The V_Pt (q = 0) defect (4-fold site) in Ca2TiPt3Si4 (space group P-4m2) (30-atom cell) was studied in HSE06, where its DOS within ~0.4 eV of EF equals 0.379 states/eV per atom.